First-principles data

r2SCAN+rVV10 predicts that CdTlFBr2 [P2_1/m] ((001) biaxial strain, ε = -1%) has an E_strain of 0.758 meV atom⁻¹ and a ⟨σ_∥⟩ (tension positive) of -0.438 GPa.
r2SCAN+rVV10 predicts that BiBr3 [C2/m] (+1% biaxial strain in the (001) plane, other dimensions held) has a lowest optical phonon frequency at Γ (imaginary shown as negative) of 33.19 cm⁻¹.
DFT-PBEsol predicts that Hg3SeTe2 [P3m1] has a ΔE_f of -0.16 eV per atom.
DFT-HSE06 gives ordered Mg0.5Zn0.5Y [P4/mmm] a bulk modulus of 49 GPa.
vdW-DF-cx gives SnNi2 [P4/nmm] (remark: doubtful: it includes the strain energy of another functional's geometry) a ΔE_f of -0.12 eV per atom.
PET-OMAD-S (machine-learned potential) predicts that Lu5C [R-3m] has an isotropic shear modulus μ (Hill approximation) of 29.35 GPa, an aggregate Young's modulus Y (VRH) of 74.42 GPa, an elastic tensor component C11 of 111.7 GPa, an elastic tensor component C12 of 33.64 GPa, an elastic tensor component C13 of 23.37 GPa and an elastic tensor component C33 of 98.46 GPa.
DFT-PBEsol predicts that InCu [P6_3/mmc] has an average volume per atom of 18.2 Å3/atom.
DFT-r2SCAN predicts that Hg6S5Se [P31m] has a lowest optical phonon frequency at Γ (imaginary shown as negative) of 21.11 cm⁻¹.
DFT-PBEsol predicts that Ba4SiGeTe4Se4 [Pm] has a lowest optical phonon frequency at Γ (imaginary shown as negative) of -45.78 cm⁻¹.
DFT-r2SCAN predicts that CdPt3 [Pm-3m] ((001) biaxial strain, ε = -0.8%) has a DOS within ~0.2 eV of E_F of 0.877 states/eV per atom, a Fermi velocity averaged over the Fermi surface of 4.525 10⁵ m/s, an E_strain of 1.213 meV atom⁻¹ and a ⟨σ_∥⟩ (tension positive) of -1.574 GPa.
MACE-MPA-0 (machine-learned potential) gives ordered Sn0.5Ge0.2Si0.3 [Imm2] an average volume per atom of 27.9 Å3/atom.
DFT-r2SCAN predicts that ordered In0.6Ga0.4As [R3m] (remark: doubtful: the gap is so narrow that the bands may be crossed or inverted) has a calculated band gap E_g of 0.07 eV.